First-principles data

Crystal & Symmetry & Theory & Remark & Transverse acoustic velocity v$_{T}$ in polycrystalline form [km s⁻¹] & Debye characteristic temperature from elastic data [K] \\
\hline
TiV$_{3}$C$_{4}$ (titanium vanadium carbide) & Pmm2 & GGA-PBEsol & - & 3.799 & 563.9 \\
Nb$_{6}$RhAu intermetallic & Pm$\bar{3}$ & PET-OMAD-S (machine-learned potential) & - & 2.541 & 330.1 \\
Ni$_{3}$O$_{8}$ (nickel oxide) & R$\bar{3}$ & GGA-PBEsol & not the ground state & 3.791 & 606.8 \\
SnPbGe2Si2 & P-1 & GGA-PBEsol & - & 2.394 & 267.4 \\